| Formula | Space group | Functional | Remark | Result |
|---|---|---|---|---|
| Y2WO6 | P212121 | HSE06 | - | calculated E_g^dir 5.02 eV |
| La3AlO6 | #36 | r2SCAN | without LO-TO splitting | maximum zone-center phonon frequency (no LO-TO splitting) 717 cm⁻¹ |
| Zr2TiVSb2 | #115 | r2SCAN | the magnetic order is undecided | maximum local magnetic moment 1.04 Bohr magnetons; saturation magnetisation μ_0M_s 0.03 T; magnitude of the spin polarisation of the Fermi-level density of states 11 % |
| ZrTc2Ga | Fm-3m | r2SCAN | - | E_f -0.19 eV atom⁻¹ |